MACE-MPA-0 (machine-learned potential) gives the V_As^{×} defect (next to 3 Al and 1 In) in ordered In0.4Ga0.2Al0.4As (Cm) (30-atom supercell, elemental reference states) a formation enthalpy of 2.86 eV.

MACE-MPA-0 (machine-learned potential) gives the V_Ge^{×} defect (site 2 of 2) in ordered Ge1.5Si1.5N4 (C2) (28-atom supercell, elemental reference states) a formation enthalpy of 8.53 eV.

r2SCAN predicts that a neutral Ta vacancy in VTaNbC3 (P-1) (24-atom cell, from the pure elements) (remark: doubtful: it includes the strain energy of another functional's geometry) has a formation enthalpy of 4.47 eV.

PBE gives a neutral Al vacancy in In2AlP3 (P3m1) (24-atom cell, from the pure elements) a formation enthalpy of 4.49 eV.

PBEsol gives a neutral Si-on-Ge antisite in GeSi9 (R3m) (40-atom cell, Ge-rich) a formation enthalpy of -0.06 eV.

MACE-MPA-0 (machine-learned potential) gives the Te_Ir^{×} defect in pyrite iridium ditelluride (Te-rich limit, 24-atom supercell) a formation enthalpy of 2.49 eV.

PBE+D3(BJ) predicts that the Se_Mo^{×} defect in ordered W0.5Mo0.5Se2 (P-3m1) (36-atom supercell, elemental reference states) (remark: doubtful) has a formation enthalpy of 4.89 eV.

r2SCAN gives the Al_P^{×} defect in wurtzite aluminum phosphide (Al-rich limit, 36-atom supercell) (remark: doubtful: it includes the strain energy of another functional's geometry) a formation enthalpy of 3.31 eV.

LDA predicts that the V_Cd^{×} defect (site 3 of 5) in ordered CdSe0.2Te0.8 (Cm) (30-atom supercell, elemental reference states) (remark: doubtful: it includes the strain energy of another functional's geometry) has a formation enthalpy of 2.87 eV.

PET-OMat-S+D3(BJ) (machine-learned potential) gives a neutral S vacancy (site 2 of 2) in WSSe (P-6m2) (48-atom cell, from the pure elements) a formation enthalpy of 3.79 eV.

rev-vdW-DF2 gives the V_B^{×} defect in boron nitride (Fmm2) (B-rich limit, 24-atom supercell) a formation enthalpy of 9.99 eV.

PBE gives the V_As^{×} defect in ordered In0.75Ga0.25As (P-43m) (32-atom supercell, elemental reference states) a formation enthalpy of 2.39 eV.

PBEsol predicts that the V_O^{×} defect (next to 2 Mg and 2 Mo) in Mg2Mo3O8 (P63mc) (26-atom supercell, elemental reference states) has a formation enthalpy of 5.65 eV.

PBE predicts that the V_Ga^{×} defect (site 1 of 2) in defect chalcopyrite zinc gallium telluride (35-atom supercell, elemental reference states) has a formation enthalpy of 2.82 eV.

PBEsol gives the V_Te^{×} defect (next to 3 Cd and 1 Hg) in ordered Cd0.5Hg0.5Te (P3m1) (36-atom supercell, elemental reference states) a formation enthalpy of 1.81 eV.

PBE predicts that the Ga_P^{×} defect in Ga2NP (R3m) (28-atom supercell, elemental reference states) has a formation enthalpy of 2.16 eV.

PBEsol gives a neutral W vacancy in WO3 (P4/nmm) (32-atom cell, O-rich) (remark: doubtful: the cell isn't fully relaxed) a formation enthalpy of 9.13 eV.

PET-MAD-S 1.6 (machine-learned potential) gives the V_Sb^{×} defect (next to 4 Ni and 8 Pt) in Pt3Ni3Sb2 (P-4m2) (32-atom supercell, elemental reference states) a formation enthalpy of 0.85 eV.

PBE gives the v_Ta^{×} defect (site 3 of 3) in Ta3VO10 (Amm2) (28-atom supercell, elemental reference states) a formation enthalpy of 17.30 eV.

PET-MAD-S 1.6 (machine-learned potential) gives a neutral Pt vacancy (site 2 of 3) in Sr4Pt3AuAs4 (Pmm2) (24-atom cell, from the pure elements) a formation enthalpy of 1.01 eV.

PBE+D3 predicts that the Ga_In^{×} defect in ordered In0.5Ga0.5S (P63mc) (in-plane strain: +1.5% biaxial, plane: (0001), cell size: 32 atoms, μi = μi(pure element)) (remark: doubtful: it includes the strain energy of another functional's geometry) has a formation enthalpy of -0.31 eV.

PBE+rVV10L gives the V_Sn^{×} defect in SnReS4 (P-6m2) (24-atom supercell, elemental reference states) (remark: doubtful: it includes the strain energy of another functional's geometry) a formation enthalpy of 2.77 eV.

WC predicts that the V_Si^{×} defect in zirconium silicate (F-43m) (24-atom supercell, elemental reference states) (remark: doubtful: it includes the strain energy of another functional's geometry) has a formation enthalpy of 15.24 eV.

PBEsol+D3 gives a neutral In interstitial in In2Ga3As5 (R3m) (30-atom cell, from the pure elements) (remark: doubtful: it includes the strain energy of another functional's geometry) a formation enthalpy of 1.59 eV.

PBEsol gives the H_i^{×} defect in Si2CO6 (C2) (36-atom supercell, elemental reference states) a formation enthalpy of 1.98 eV.

r2SCAN predicts that the V_Ir^{×} defect in IrPdGe (P4/nmm) (24-atom supercell, elemental reference states) (remark: doubtful: the cell's symmetry or starting geometry may have kept it from a lower structure) has a formation enthalpy of 0.56 eV.

LDA predicts that a neutral O vacancy (site 8 of 8) in CdZnAl4O8 (Cm) (28-atom cell, from the pure elements) (remark: doubtful: it includes the strain energy of another functional's geometry) has a formation enthalpy of 3.49 eV.

PET-OMat-S (machine-learned potential) predicts that a neutral Ni-on-Co antisite in CoNiCu (I4mm) (27-atom cell, from the pure elements) has a formation enthalpy of -0.07 eV.

PET-MAD-S 1.6 (machine-learned potential) predicts that the V_As^{×} defect (site 1 of 2) in Sn4As3 (R-3m) (Sn-rich limit, 28-atom supercell) has a formation enthalpy of 1.30 eV.

LDA predicts that the Li_i^{×} defect in ordered Ge0.25Si0.75O2 (Cmmm) (24-atom supercell, elemental reference states) (remark: doubtful: it includes the strain energy of another functional's geometry) has a formation enthalpy of 2.43 eV.

MACE-MPA-0 (machine-learned potential) gives a neutral O interstitial in YScAlN3 (C2/m) (36-atom cell, from the pure elements) a formation enthalpy of 0.42 eV.

PET-OMat-S (machine-learned potential) gives the Al_As^{×} defect (site 3 of 4) in Ga5AlAs6 (R3) (48-atom supercell, elemental reference states) a formation enthalpy of 2.50 eV.